When Hf6AgHg [Pm-3, no. 200] is calculated with r²SCAN+rVV10, the shear modulus G is 67 GPa and the Young's modulus (Y) is 169 GPa.

When LiB32N32 [P-3m1, no. 164] is calculated with r²SCAN+rVV10, the shear modulus G is 101 GPa and the Young's modulus (Y) is 246 GPa.

When CoNiAl2 [Fm-3m, no. 225] is calculated with r²SCAN, the shear modulus G is 114 GPa and the Young's modulus (Y) is 280 GPa.

When La4YON4 [C2/m, no. 12] is calculated with PBEsol, the shear modulus G is 76 GPa and the Young's modulus (Y) is 193 GPa.

We ran r²SCAN+rVV10 on orthorhombic InS and found that its shear modulus G is 22 GPa and its Young's modulus (Y) is 54 GPa.

We ran r²SCAN on LiTaTeO6 [P4_2nm, no. 102] and found that its shear modulus G is 82 GPa and its Young's modulus (Y) is 207 GPa.

When LiNi16IrO18 [P312, no. 149] is calculated with r²SCAN+U, the shear modulus G is 102 GPa and the Young's modulus (Y) is 261 GPa.

We ran r²SCAN on Cs7AuSn8I8O48 [C2, no. 5] and found that its shear modulus G is 22 GPa and its Young's modulus (Y) is 59 GPa.

We ran r²SCAN on Ca2BiTaO6 [R3, no. 146] and found that its shear modulus G is 50 GPa and its Young's modulus (Y) is 127 GPa.

When double perovskite Ca2AlNbO6 is calculated with r²SCAN, the shear modulus G is 111 GPa and the Young's modulus (Y) is 277 GPa.

We ran r²SCAN+rVV10 on ordered Bi2Te0.5Se2.5 [P2/m, no. 10] and found that its shear modulus G is 20 GPa and its Young's modulus (Y) is 50 GPa.

We ran r²SCAN on wurtz-stannite Cu2MgSiSe4 and found that its shear modulus G is 26 GPa and its Young's modulus (Y) is 68 GPa.